According to DFT-HSE06, polar orthorhombic (Pca21) ZrO2 with S on 3.12% of the anion sites (stress-free, Zr32O62S2 cell, single domain, axis 1 the long one and 3 along the polarization as counted from fluorite) (remark: not checked against measurements) has a piezoelectric tensor component e33 of -1.52 C m⁻², a piezoelectric tensor component e31 of -1.85 C m⁻², a piezoelectric tensor component e32 of -1.87 C m⁻², a piezoelectric tensor component e15 of -0.30 C m⁻² and a piezoelectric tensor component e24 of 0.65 C m⁻².
According to HSE06 ΔSCF on r²SCAN geometries, F in an interstitial position in monoclinic HfO2 (charge -1, atom: O with 3 Hf at 2.06 to 2.11 Å, 1 F at 2.25 Å and 2 O at 2.47 to 2.64 Å, 2.2 Å from the defect) (remark: such values missed their lab check) has an O 1s BE shift referenced to the same crystallographic site in the pristine host of -0.60 eV and an O 1s core-level shift with respect to the site-averaged pristine bulk value of -0.86 eV.